Calculated properties

Q: What does BLYP give for C15 HfCo2?
A: The spin moment of Hf is 0.11 μB and the spin moment of Co is 0.68 μB.